polar orthorhombic HfO2 (space group 29) with a cation-site Si fraction of 3.12%, stress-free, one Hf31SiO64 SQS, monodomain, 1 = long axis, 3 = polarization direction with fluorite as the nonpolar reference
functional: PBEsol
remark: not checked against measurements
elastic constant C11: 344 GPa
elastic constant C22: 382 GPa
elastic constant C33: 385 GPa
elastic constant C23: 132 GPa
elastic constant C13: 106 GPa
elastic constant C12: 131 GPa

polar orthorhombic (Pca21) ZrO2 with Y on 3.12% of the cation sites, Sc on 3.12% of the cation sites and compensating vacancies on 1.56% of the O sites, stress-free, one quasi-random Zr30YScO63 cell, single domain, axis 1 the long one and 3 along the polarization as counted from fluorite
functional: r2SCAN+rVV10
remark: not checked against measurements
elastic constant C11: 361 GPa
elastic constant C22: 377 GPa
elastic constant C33: 373 GPa
elastic constant C23: 127 GPa
elastic constant C13: 112 GPa
elastic constant C12: 145 GPa

wurtzite GaN co-doped with Li (12.5% of cation sites) and Nb (12.5% of cation sites), zero external stress, random alloy modelled by one Ga36Li6Nb6N48 SQS, no domain walls
functional: HSE06
remark: not checked against measurements
elastic constant C11: 280 GPa
elastic constant C12: 123 GPa
elastic constant C13: 85 GPa
elastic constant C33: 217 GPa
elastic constant C44: 82 GPa

polar orthorhombic (Pca21) Hf0.5Zr0.5O2 with Gd on 6.25% of the cation sites, Sc on 6.25% of the cation sites and compensating vacancies on 3.12% of the O sites, stress-free, one quasi-random Hf14Zr14Gd2Sc2O62 cell, single domain, axis 1 the long one and 3 along the polarization as counted from fluorite
functional: r2SCAN+rVV10
remark: not checked against measurements; the polar phase is strongly distorted
elastic constant C11: 323 GPa
elastic constant C22: 416 GPa
elastic constant C33: 409 GPa
elastic constant C23: 137 GPa
elastic constant C13: 104 GPa
elastic constant C12: 130 GPa

Ba-substituted polar orthorhombic ZrO2 with Ba on 3.12% of cation sites and 1.56% of the O sites vacant to compensate it, (111) thin film under -2% epitaxial strain, equal biaxial, one Zr31BaO63 SQS supercell, single-domain, Cartesian 1 along the longest lattice vector of the polar cell, 3 along +P with fluorite as the zero of polarization
functional: r2SCAN+rVV10
remark: not checked against measurements
elastic constant C11: 400 GPa
elastic constant C22: 355 GPa
elastic constant C33: 340 GPa
elastic constant C23: 115 GPa
elastic constant C13: 123 GPa
elastic constant C12: 160 GPa

wurtzite AlN co-doped with Zn (8.33% of cation sites) and Ti (8.33% of cation sites), (0001) thin film under -3% biaxial strain, one quasirandom Al40Zn4Ti4N48 supercell, monodomain state
functional: LDA
remark: not checked against measurements
elastic constant C11: 409 GPa
elastic constant C12: 187 GPa
elastic constant C13: 131 GPa
elastic constant C33: 408 GPa
elastic constant C44: 88 GPa

wurtzite GaN with La on 8.33% of the cation sites, (0001) film at -3% biaxial strain, one quasi-random Ga44La4N48 cell, single domain
functional: PBEsol
remark: not checked against measurements
elastic constant C11: 319 GPa
elastic constant C12: 160 GPa
elastic constant C13: 117 GPa
elastic constant C33: 359 GPa
elastic constant C44: 67 GPa

wurtzite Al0.75Sc0.25N co-doped with Mg (8.33% of cation sites) and Zr (8.33% of cation sites), zero external stress, random alloy modelled by one Al28Sc12Zr4Mg4N48 SQS, no domain walls
functional: LDA
remark: not checked against measurements
elastic constant C11: 292 GPa
elastic constant C12: 156 GPa
elastic constant C13: 140 GPa
elastic constant C33: 161 GPa
elastic constant C44: 99 GPa

wurtzite GaN with La on 16.7% of the cation sites, (0001) film at -3% biaxial strain, one quasi-random Ga40La8N48 cell, single domain
functional: r2SCAN+rVV10
remark: not checked against measurements
elastic constant C11: 287 GPa
elastic constant C12: 161 GPa
elastic constant C13: 119 GPa
elastic constant C33: 324 GPa
elastic constant C44: 57 GPa

GaN (wurtzite), Sc content 16.7% of cation sites, (0001) thin film under +3% biaxial strain, one quasirandom Ga40Sc8N48 supercell, monodomain state
functional: r2SCAN+rVV10
remark: not checked against measurements
elastic constant C11: 279 GPa
elastic constant C12: 106 GPa
elastic constant C13: 103 GPa
elastic constant C33: 248 GPa
elastic constant C44: 94 GPa

Al0.67Sc0.33N (wurtzite), La content 8.33% of cation sites, (0001) thin film under -3% biaxial strain, one quasirandom Al28Sc16La4N48 supercell, monodomain state
functional: r2SCAN
remark: not checked against measurements
elastic constant C11: 271 GPa
elastic constant C12: 151 GPa
elastic constant C13: 119 GPa
elastic constant C33: 259 GPa
elastic constant C44: 62 GPa

Ca-substituted polar orthorhombic Hf0.5Zr0.5O2 with Ca on 3.12% of cation sites and 1.56% of the O sites vacant to compensate it, (111) thin film under -1% epitaxial strain, equal biaxial, one Zr16Hf15CaO63 SQS supercell, single-domain, Cartesian 1 along the longest lattice vector of the polar cell, 3 along +P with fluorite as the zero of polarization
functional: LDA
remark: not checked against measurements
elastic constant C11: 417 GPa
elastic constant C22: 399 GPa
elastic constant C33: 385 GPa
elastic constant C23: 139 GPa
elastic constant C13: 145 GPa
elastic constant C12: 178 GPa

polar orthorhombic (Pca21) ZrO2 with La on 12.5% of the cation sites, Ce on 6.25% of the cation sites and compensating vacancies on 3.12% of the O sites, stress-free, one quasi-random Zr26La4Ce2O62 cell, single domain, axis 1 the long one and 3 along the polarization as counted from fluorite
functional: r2SCAN+rVV10
remark: not checked against measurements; the polar phase is strongly distorted
elastic constant C11: 321 GPa
elastic constant C22: 365 GPa
elastic constant C33: 361 GPa
elastic constant C23: 135 GPa
elastic constant C13: 113 GPa
elastic constant C12: 127 GPa

wurtzite AlN co-doped with Zn (25% of cation sites) and Ti (25% of cation sites), zero external stress, random alloy modelled by one Al24Zn12Ti12N48 SQS, no domain walls
functional: r2SCAN+rVV10
remark: not checked against measurements
elastic constant C11: 312 GPa
elastic constant C12: 142 GPa
elastic constant C13: 127 GPa
elastic constant C33: 268 GPa
elastic constant C44: 86 GPa

wurtzite AlN with Sr on 8.33% of the cation sites and Ge on 8.33% of the cation sites, stress-free, one quasi-random Al40Sr4Ge4N48 cell, single domain
functional: HSE06
remark: not checked against measurements
elastic constant C11: 333 GPa
elastic constant C12: 127 GPa
elastic constant C13: 107 GPa
elastic constant C33: 329 GPa
elastic constant C44: 99 GPa

HfO2 in the polar orthorhombic Pca2_1 structure doped with Sn at 6.25% of cation sites and containing uncompensated O vacancies at 1.56% of O sites, stress-free, one Hf30Sn2O63 SQS, monodomain, 1 = long axis, 3 = polarization direction with fluorite as the nonpolar reference
functional: HSE06
remark: not checked against measurements
elastic constant C11: 324 GPa
elastic constant C22: 392 GPa
elastic constant C33: 388 GPa
elastic constant C23: 121 GPa
elastic constant C13: 82 GPa
elastic constant C12: 118 GPa

AlN (wurtzite), B content 16.7% of cation sites, (0001) thin film under 0% biaxial strain, one quasirandom Al40B8N48 supercell, monodomain state
functional: PBEsol
remark: not checked against measurements
elastic constant C11: 411 GPa
elastic constant C12: 144 GPa
elastic constant C13: 118 GPa
elastic constant C33: 380 GPa
elastic constant C44: 123 GPa

polar orthorhombic (Pca21) HfO2 with Nb on 3.12% of the cation sites and N on 1.56% of the anion sites, stress-free, one quasi-random Hf31NbO63N cell, single domain, axis 1 the long one and 3 along the polarization as counted from fluorite
functional: r2SCAN+rVV10
remark: not checked against measurements
elastic constant C11: 407 GPa
elastic constant C22: 418 GPa
elastic constant C33: 411 GPa
elastic constant C23: 135 GPa
elastic constant C13: 118 GPa
elastic constant C12: 155 GPa

polar orthorhombic ZrO2 (space group 29) with a cation-site Ti fraction of 6.25%, (001) thin film under +1% epitaxial strain, equal biaxial, one Zr30Ti2O64 SQS supercell, single-domain, Cartesian 1 along the longest lattice vector of the polar cell, 3 along +P with fluorite as the zero of polarization
functional: r2SCAN
remark: not checked against measurements
elastic constant C11: 240 GPa
elastic constant C22: 361 GPa
elastic constant C33: 361 GPa
elastic constant C23: 113 GPa
elastic constant C13: 65 GPa
elastic constant C12: 77 GPa

wurtzite AlN co-doped with Zn (16.7% of cation sites) and Si (16.7% of cation sites), (0001) thin film under +1% biaxial strain, one quasirandom Al32Zn8Si8N48 supercell, monodomain state
functional: r2SCAN+rVV10
remark: not checked against measurements
elastic constant C11: 368 GPa
elastic constant C12: 122 GPa
elastic constant C13: 104 GPa
elastic constant C33: 363 GPa
elastic constant C44: 113 GPa

wurtzite polymorph of GaN, (0001) film, -2% biaxial strain, single-domain
functional: r2SCAN
remark: not checked against measurements
elastic constant C11: 397 GPa
elastic constant C12: 164 GPa
elastic constant C13: 104 GPa
elastic constant C33: 443 GPa
elastic constant C44: 94 GPa

polar orthorhombic HfO2 (space group 29) with a cation-site Si fraction of 6.25%, (111) thin film under -1% epitaxial strain, equal biaxial, one Hf30Si2O64 SQS supercell, single-domain, Cartesian 1 along the longest lattice vector of the polar cell, 3 along +P with fluorite as the zero of polarization
functional: LDA
remark: not checked against measurements
elastic constant C11: 376 GPa
elastic constant C22: 413 GPa
elastic constant C33: 411 GPa
elastic constant C23: 156 GPa
elastic constant C13: 135 GPa
elastic constant C12: 162 GPa

polar orthorhombic (Pca21) ZrO2 with La on 6.25% of the cation sites and compensating vacancies on 1.56% of the O sites, (111) film at -2% biaxial strain, one quasi-random Zr30La2O63 cell, single domain, axis 1 the long one and 3 along the polarization as counted from fluorite
functional: LDA
remark: not checked against measurements
elastic constant C11: 393 GPa
elastic constant C22: 374 GPa
elastic constant C33: 373 GPa
elastic constant C23: 136 GPa
elastic constant C13: 149 GPa
elastic constant C12: 175 GPa

Cd-substituted polar orthorhombic HfO2 with Cd on 9.38% of cation sites and 4.69% of the O sites vacant to compensate it, stress-free, one Hf29Cd3O61 SQS, monodomain, 1 = long axis, 3 = polarization direction with fluorite as the nonpolar reference
functional: HSE06
remark: not checked against measurements
elastic constant C11: 333 GPa
elastic constant C22: 372 GPa
elastic constant C33: 375 GPa
elastic constant C23: 130 GPa
elastic constant C13: 113 GPa
elastic constant C12: 138 GPa

AlN (wurtzite), Lu content 16.7% of cation sites, (0001) thin film under -3% biaxial strain, one quasirandom Al40Lu8N48 supercell, monodomain state
functional: r2SCAN+rVV10
remark: not checked against measurements
elastic constant C11: 372 GPa
elastic constant C12: 173 GPa
elastic constant C13: 130 GPa
elastic constant C33: 364 GPa
elastic constant C44: 84 GPa

Cd-substituted polar orthorhombic Hf0.5Zr0.5O2 with Cd on 3.12% of cation sites and 1.56% of the O sites vacant to compensate it, stress-free, one Zr16Hf15CdO63 SQS, monodomain, 1 = long axis, 3 = polarization direction with fluorite as the nonpolar reference
functional: HSE06
remark: not checked against measurements
elastic constant C11: 354 GPa
elastic constant C22: 395 GPa
elastic constant C33: 396 GPa
elastic constant C23: 131 GPa
elastic constant C13: 107 GPa
elastic constant C12: 138 GPa

Al0.75Sc0.25N (wurtzite), In content 8.33% of cation sites, zero external stress, random alloy modelled by one Al32Sc12In4N48 SQS, no domain walls
functional: HSE06
remark: not checked against measurements
elastic constant C11: 317 GPa
elastic constant C12: 143 GPa
elastic constant C13: 126 GPa
elastic constant C33: 250 GPa
elastic constant C44: 98 GPa

Gd-substituted polar orthorhombic HfO2 with Gd on 6.25% of cation sites and 1.56% of the O sites vacant to compensate it, (111) thin film under +2% epitaxial strain, equal biaxial, one Hf30Gd2O63 SQS supercell, single-domain, Cartesian 1 along the longest lattice vector of the polar cell, 3 along +P with fluorite as the zero of polarization
functional: r2SCAN
remark: not checked against measurements
elastic constant C11: 247 GPa
elastic constant C22: 364 GPa
elastic constant C33: 364 GPa
elastic constant C23: 104 GPa
elastic constant C13: 57 GPa
elastic constant C12: 85 GPa

wurtzite Al0.67Sc0.33N:Ge with 12.5% cation-site substitution and 4.17% of cation sites vacant for charge compensation, zero external stress, random alloy modelled by one Al24Sc16Ge6N48 SQS, no domain walls
functional: r2SCAN
remark: not checked against measurements
elastic constant C11: 275 GPa
elastic constant C12: 131 GPa
elastic constant C13: 108 GPa
elastic constant C33: 210 GPa
elastic constant C44: 90 GPa

Gd-substituted polar orthorhombic HfO2 with Gd on 12.5% of cation sites and 3.12% of the O sites vacant to compensate it, stress-free, one Hf28Gd4O62 SQS, monodomain, 1 = long axis, 3 = polarization direction with fluorite as the nonpolar reference
functional: LDA
remark: not checked against measurements
elastic constant C11: 355 GPa
elastic constant C22: 389 GPa
elastic constant C33: 390 GPa
elastic constant C23: 141 GPa
elastic constant C13: 131 GPa
elastic constant C12: 159 GPa

Al0.75Sc0.25N (wurtzite), Lu content 8.33% of cation sites, zero external stress, random alloy modelled by one Al32Sc12Lu4N48 SQS, no domain walls
functional: PBEsol
remark: not checked against measurements
elastic constant C11: 286 GPa
elastic constant C12: 146 GPa
elastic constant C13: 129 GPa
elastic constant C33: 199 GPa
elastic constant C44: 94 GPa

polar orthorhombic (Pca21) ZrO2 with Mg on 6.25% of the cation sites and compensating vacancies on 3.12% of the O sites, (111) film at 0% biaxial strain, one quasi-random Zr30Mg2O62 cell, single domain, axis 1 the long one and 3 along the polarization as counted from fluorite
functional: r2SCAN+rVV10
remark: not checked against measurements
elastic constant C11: 311 GPa
elastic constant C22: 379 GPa
elastic constant C33: 382 GPa
elastic constant C23: 133 GPa
elastic constant C13: 94 GPa
elastic constant C12: 144 GPa